First-principles data

Mg2SeTe (P4/mmm)
functional: MS2
theoretical smallest direct gap: 1.348 eV